Calculated properties

[HSE06 on r2SCAN geometries] Ga-Zn-O in the amorphous phase (Ga:Zn at. ratio 2:1), Zn atom (bonded to 4 O; 3.42 Å from the defect) at an O vacancy (charge 0; the missing O was bonded to 3 Ga; nearest metals Ga at 1.4 Å, Ga at 1.6 Å, Ga at 2.0 Å, Zn at 3.4 Å and Ga at 3.5 Å) (remark: such values missed their lab check; a learned potential made the glass; the sign means little, as η is near 1): zinc-67 quadrupolar coupling C_Q = -20.4 MHz
[PBEsol on r2SCAN geometries] platinum dialuminide (#225), Co diffusion via vacancies, substitutional on the Al site, paired with V_Al: m_Co, lowest-energy state = 0 μ_B